First-principles data

The reaction [C6H5N]H* + Ru(acac)3 → [C6H5N]Ru(acac)2* + Hacac (Ru(acac)3 = tris(acetylacetonato)ruthenium) at a full inhibitor layer of aniline (bound by aniline → C6H6N* + ½ H2; 1.9 per nm²) on bare ruthenium(0001) (1.57 nm² cell) was studied in r2SCAN+rVV10, where its length of the reacting H–O bond in the transition-state structure equals 1.13 Å, its length of the reacting Ru–N bond in the transition-state structure equals 2.09 Å, its length of the reacting N–H bond in the transition-state structure equals 1.43 Å, its shorter reacting Ru-O distance at the transition state equals 2.07 Å and its TS Ru···O distance, longer reacting contact equals 3.18 Å. The reaction Ru(tmm)(CO)3 → C7H5O3Ru* + H* (by C-H scission; Ru(tmm)(CO)3 = tricarbonyl(trimethylenemethane)ruthenium) at a full inhibitor layer of ethanol (bound by EtOH + OH* → C2H5O* + H2O; 5.7 per nm²) on (0001) surface of wurtzite CoO bearing 5.7 bridging OH groups per square nanometre, representing cobalt native oxide (1.40 nm² cell) was studied in r2SCAN+rVV10 (remark: an unconfirmed saddle; the inhibitors move aside, over an unknown barrier), where its length of the reacting H–O bond in the transition-state structure equals 1.17 Å, its length of the reacting C–Co bond in the transition-state structure equals 2.15 Å, its length of the reacting C–H bond in the transition-state structure equals 1.52 Å and its length of the reacting O–Co bond in the transition-state structure equals 2.09 Å. The reaction OH* + Si(OH)(OtBu)3 → C12H27O4Si* + H2O (Si(OH)(OtBu)3 = tris(tert-butoxy)(hydroxy)silane) at a full inhibitor layer of (dimethylamino)trimethylsilane (bound by SiMe3(NMe2) + H* → SiC3H9* + C2H7N; 2.8 per nm²) on amorphous SiO2 with 4.1 OH per nm² (1.45 nm² cell) was studied in r2SCAN+rVV10 (remark: one patch of a glass that a learned potential made; the slab has a lower form), where its shorter reacting H-O distance at the transition state equals 1.04 Å, its TS H···O distance, longer reacting contact equals 1.47 Å, its shorter reacting Si-O distance at the transition state equals 1.78 Å and its TS Si···O distance, longer reacting contact equals 2.02 Å.